r²SCAN run on NbSn [I4/mmm] finished: average DOS within approximately ±0.2 eV of the Fermi level = 0.652 states/eV per atom, average electron speed at the Fermi level = 3.616 10⁵ m/s
MN15-L run on α-yttrium dicarbide finished: average DOS within approximately ±0.2 eV of the Fermi level = 0.244 states/eV per atom, average electron speed at the Fermi level = 9.719 10⁵ m/s
r²SCAN+D3(BJ) run on monoclinic Ta₂Te₃ [C2/m] finished: average DOS within approximately ±0.2 eV of the Fermi level = 0.334 states/eV per atom
GGA-PBEsol run on B2 CoGa [Pm-3m], uniaxial strain ∥ [001]: +3.6%, transverse dimensions constant finished: average DOS within approximately ±0.2 eV of the Fermi level = 0.619 states/eV per atom, average electron speed at the Fermi level = 2.846 10⁵ m/s, E_strained − E_unstrained = 8.979 meV atom⁻¹, uniaxial tensile stress (negative in compression) = 7.138 GPa
SCAN run on cubic Cr₃Os [Pm-3n] (remark: doubtful: the average over energy may be far from the value at the Fermi level itself, and can even change the other way) finished: average DOS within approximately ±0.2 eV of the Fermi level = 1.126 states/eV per atom
HISS run on NiFe [Pm-3m] finished: average DOS within approximately ±0.2 eV of the Fermi level = 0.639 states/eV per atom, spin polarization ratio near the Fermi energy = -62.81 %, maximum spin magnetic moment on a single atom = 3.585 Bohr magnetons [measured: Fe0.5Ni0.5 (alloy, Fm-3m): ordered moment 2.54 μB (single crystal, for Fe, 300 K, disordered, neutron scattering)]
GGA-PBEsol run on NiAs-type scandium monotelluride, (10-10)-plane biaxial strain: -1.5% finished: average DOS within approximately ±0.2 eV of the Fermi level = 0.773 states/eV per atom, E_strained − E_unstrained = 4.544 meV atom⁻¹, average of the two in-plane principal stresses (tension taken as positive) = -1.886 GPa
GGA-PBEsol run on hexagonal V₂CrC₆ [P6/mmm], same cell size and shape as V₂CrB₆ finished: average DOS within approximately ±0.2 eV of the Fermi level = 0.782 states/eV per atom, spin polarization ratio near the Fermi energy = 16.17 %
HISS run on cubic Ru₂FeAl [Fm-3m], biaxially strained by +1.6% in the (110) plane, cell otherwise fixed (remark: not the ground state) finished: average DOS within approximately ±0.2 eV of the Fermi level = 0.509 states/eV per atom, spin polarization ratio near the Fermi energy = -7.66 %, maximum spin magnetic moment on a single atom = 3.512 Bohr magnetons
WC run on rhombohedral Sc₄RuNi₂Zn [R-3m] (remark: doubtful: the k-mesh, or the interpolation on it, may be too coarse) finished: average DOS within approximately ±0.2 eV of the Fermi level = 0.607 states/eV per atom
HSE run on Pd2InSn [P4/mmm] finished: average DOS within approximately ±0.2 eV of the Fermi level = 0.309 states/eV per atom
revTPSS run on luzonite (Cu₃AsS₄) finished: average DOS within approximately ±0.2 eV of the Fermi level = 0.088 states/eV per atom
rSCAN run on SrNiAgSi [R3m] finished: average DOS within approximately ±0.2 eV of the Fermi level = 0.450 states/eV per atom, average electron speed at the Fermi level = 5.839 10⁵ m/s
MS-PBEl run on Zr2CuAs2 [P63/mmc] finished: average DOS within approximately ±0.2 eV of the Fermi level = 0.519 states/eV per atom
GGA-PBEsol run on cubic MgHf₃N₄ [Pm-3m] finished: average DOS within approximately ±0.2 eV of the Fermi level = 0.158 states/eV per atom, arithmetic mean of the Voigt and Reuss shear moduli = 186.7 GPa, VRH Young's modulus = 451.4 GPa, single-crystal elastic constant C11 = 548.8 GPa, single-crystal elastic constant C12 = 113.6 GPa, single-crystal elastic constant C44 = 168.5 GPa
r²SCAN run on monoclinic Ta₅W₂ [C2/m], (001)-plane biaxial strain: -0.5% finished: average DOS within approximately ±0.2 eV of the Fermi level = 0.873 states/eV per atom, E_strained − E_unstrained = 1.038 meV atom⁻¹, average of the two in-plane principal stresses (tension taken as positive) = -1.907 GPa
WC run on TiAsTe4 [P2/m] finished: average DOS within approximately ±0.2 eV of the Fermi level = 0.512 states/eV per atom
HSE run on monoclinic TiZn₂Al₅ [C2/m], (010)-plane biaxial strain: +2% finished: average DOS within approximately ±0.2 eV of the Fermi level = 0.253 states/eV per atom, E_strained − E_unstrained = 6.836 meV atom⁻¹, average of the two in-plane principal stresses (tension taken as positive) = 3.297 GPa
rSCAN run on Ti3Mo2Al [P4/mmm] finished: average DOS within approximately ±0.2 eV of the Fermi level = 0.958 states/eV per atom
TASK run on SrNi2In2 [C2/m] finished: average DOS within approximately ±0.2 eV of the Fermi level = 0.589 states/eV per atom
TPSS run on bcc rhodium metal (remark: doubtful) finished: average DOS within approximately ±0.2 eV of the Fermi level = 1.741 states/eV per atom, maximum spin magnetic moment on a single atom = 0.619 Bohr magnetons
GGA-PBEsol run on tetragonal Zr₃MoCo₂Cu₂ [P4mm] finished: average DOS within approximately ±0.2 eV of the Fermi level = 0.666 states/eV per atom, arithmetic mean of the Voigt and Reuss shear moduli = 49.26 GPa, VRH Young's modulus = 133.8 GPa, single-crystal elastic constant C11 = 239.5 GPa, single-crystal elastic constant C12 = 103.4 GPa, single-crystal elastic constant C13 = 136.3 GPa
r²SCAN+rVV10 run on CsCl-type IrAl finished: average DOS within approximately ±0.2 eV of the Fermi level = 0.251 states/eV per atom
MGGAC run on δ2-molybdenum mononitride, sheared by +3.6% between the [11-20] and [1-100] axes finished: average DOS within approximately ±0.2 eV of the Fermi level = 0.469 states/eV per atom, average electron speed at the Fermi level = 6.884 10⁵ m/s
r²SCAN run on Pd2GeSi [Pmc21] finished: average DOS within approximately ±0.2 eV of the Fermi level = 0.274 states/eV per atom
HSE run on B2 TiRu [Pm-3m], sheared by +4.5% between the [110] and [001] axes finished: average DOS within approximately ±0.2 eV of the Fermi level = 0.152 states/eV per atom, average electron speed at the Fermi level = 8.550 10⁵ m/s
DFT-LDA run on tetragonal NbGe₂ (niobium digermanide) [I4/mmm], biaxially strained by +1.5% in the (001) plane, cell otherwise fixed finished: average DOS within approximately ±0.2 eV of the Fermi level = 0.339 states/eV per atom, average electron speed at the Fermi level = 6.571 10⁵ m/s
r²SCAN+rVV10 run on tetragonal Co₃Pt₄Cu [P4/mmm] finished: average DOS within approximately ±0.2 eV of the Fermi level = 0.677 states/eV per atom, spin polarization ratio near the Fermi energy = -54.48 %, maximum spin magnetic moment on a single atom = 2.185 Bohr magnetons
DFT-LDA run on monoclinic ordered TiW₀.₅Mo₀.₅C₂ [C2/m] finished: average DOS within approximately ±0.2 eV of the Fermi level = 0.335 states/eV per atom
r²SCAN+SOC run on tetragonal Sr₂PtIn₃Ga₄ [P-4m2] (remark: doubtful) finished: average DOS within approximately ±0.2 eV of the Fermi level = 0.314 states/eV per atom
DFT-LDA run on trigonal CoCu₂ [P-3m1] finished: average DOS within approximately ±0.2 eV of the Fermi level = 0.826 states/eV per atom, average electron speed at the Fermi level = 3.704 10⁵ m/s, spin polarization ratio near the Fermi energy = -53.37 %, maximum spin magnetic moment on a single atom = 1.417 Bohr magnetons, MAE per atom (> 0 for easy axis) = 0.015 meV atom⁻¹, magnetocrystalline anisotropy constant K (K > 0 for an easy axis) = 0.212 MJ/m³
rev-vdW-DF2 run on rhombohedral Pb₂Se₃ [R-3c], (0001)-plane biaxial strain: +1% finished: average DOS within approximately ±0.2 eV of the Fermi level = 0.941 states/eV per atom, E_strained − E_unstrained = 0.640 meV atom⁻¹, average of the two in-plane principal stresses (tension taken as positive) = 0.403 GPa